Simulation summary

When the (111) surface of Ti2Al in I4/mcm is calculated with r²SCAN, the surface energy is 1.73 J/m².
When the Hf$_{2}$TaMn$_{3}$(11$\bar{2}$0) surface in P6$_{3}$/mmc is calculated with r²SCAN+rVV10, the work function is 4.12 eV.
When Ca$_{3}$PdSb$_{2}$ in Pnma is calculated with the study of doping limits (r²SCAN+rVV10, against HSE06's band edges), the n-type doping limit below the conduction-band bottom is -0.67 eV, the p-type doping limit above the valence-band top is -0.73 eV and the lower doping limit is -0.73 eV.
When CaCu$_{4}$Al$_{8}$ in I4/mmm is calculated with r²SCAN+rVV10, the formation energy is -0.28 eV per atom.